PBEsol on r2SCAN geometries run on TiN(001)/a-HfO₂/TiN(001) (+5.2 O/nm²), F on N's site (in the electrode's outer plane; nearest its centre are F at 0.0 Å, Ti at 2.2 Å and Ti at 2.2 Å) in a stack (remark: atoms' shifts narrowly missed their lab check; one small model of the interface; the stack has a lower, rebuilt form; includes a wider rearrangement of the stack; atoms move off their sites) finished: defect-induced Ti 2p core-level binding energy shift (initial-state approximation, single atom at 2.2 Å from the defect centre, lower-valued of 2 groups there) = 0.01 eV, initial-state Ti 2p core-electron binding energy shift (ΔCEBE) induced by the defect on one atom lying 2.2 Å from its centre, the higher in value of 2 classes at that radius = 0.39 eV, defect-induced Ti 2p core-level binding energy shift (initial-state approximation, single atom at 2.3 Å from the defect centre, lower-valued of 2 groups there) = -0.18 eV, initial-state Ti 2p core-electron binding energy shift (ΔCEBE) induced by the defect on one atom lying 2.3 Å from its centre, the higher in value of 2 classes at that radius = -0.04 eV, initial-state shift in the 1s binding energy of one oxygen atom caused by the defect centered 2.5 Å away = 0.05 eV, initial-state shift in the 1s binding energy of one oxygen atom caused by the defect centered 2.7 Å away = -0.03 eV